Within r2SCAN, Ga3 N1 P2 (space group C222, No. 21) is found to have a formation enthalpy of -0.38 eV per atom.
Within SevenNet-l3i5 (machine-learned potential), Cs1 Na1 Sb2 Zn2 (space group P-3m1, No. 164) is found to have a formation enthalpy of -0.39 eV per atom.
Within HSE06, Ag3 K3 P2 (space group R-3m, No. 166) (remark: doubtful: it includes the strain energy of another functional's geometry) is found to have a formation enthalpy of -0.36 eV per atom.
Within PBEsol, Co3 Fe2 Sn1 (space group P-3m1, No. 164) is found to have a formation enthalpy of 0.00 eV per atom.